Simulation summary

2H-WSe2 (P63/mmc) with V on 2% of the W sites (3.2×10²⁰ cm⁻³) (bulk layered crystal, periodic array of neutral dopants, at the undoped r2SCAN+rVV10 lattice, no spin-orbit coupling) was studied in TASK on r2SCAN+rVV10 geometries (remark: not checked against measurements), where its number of free holes per dopant equals 1.